Simulation summary

Crystal  Space group  System  Theory  Remark  γ_surf [J/m^2]
monoclinic Ag7 Au2 Ga2  C2/m  (010) facet, 12.0 Å film  r²SCAN  -  1.1
orthorhombic Rh1 Ta1  Pmma  (001) facet, 14.3 Å film  PBEsol  -  2.7
RhPd5  Cmmm  (010) surface, 11.6 Å film  HISS  doubtful: it includes the strain energy of another functional's geometry  1.4
tetragonal Si2 W1 Zr2  P4/mbm  (100) facet, 13.3 Å film  r2SCAN+SOC  -  2.7
tetragonal Hf1 La1 Rh2  P4/mmm  (110) facet, 6.9 Å film  r2SCAN+SOC  -  1.2
tetragonal Ba1 Ir1 Rh1 Sn2  P4/nmm  (100) facet, 6.9 Å film  PBEsol  -  1.0
cubic Al1 Co3  Fm-3m  (110) facet, 7.9 Å film  PBEsol  -  2.4
hexagonal Al1 B2  P6/mmm  (11-20) facet, 4.5 Å film  vdW-DF3-opt2  -  2.4
trigonal Ba2 O2 Se1 Te1 Zn2  P3m1  (11-20) facet, 10.5 Å film  r2SCAN+D3(BJ)-ATM  -  0.5
rhombohedral N1 V2 Zn1  R-3m  (11-20) facet, 4.3 Å film  SG4  doubtful: it includes the strain energy of another functional's geometry  2.5
In5N2As2Sb  R3m  (11-20) surface, 8.0 Å film  PET-OMAD-S (machine-learned potential)  -  0.3
tetragonal Bi1 Li1  P4/mmm  (110) facet, 11.8 Å film  PET-MAD-S 1.6 (machine-learned potential)  -  0.4
tetragonal Au2 Ga1 La1 Sn1  P4/nmm  (100) facet, 6.8 Å film  LDA  doubtful: it includes the strain energy of another functional's geometry  1.2
Hf3ZrN3  R3m  (11-20) surface, 4.8 Å film  PBEsol  -  2.6
cubic Ag1 Al1 Hf1 Pd1  F-43m  (110) facet, 9.1 Å film  r²SCAN  -  1.5
rhombohedral Hg1 Na4 P2  R-3m  (11-20) facet, 5.0 Å film  PBEsol  -  0.4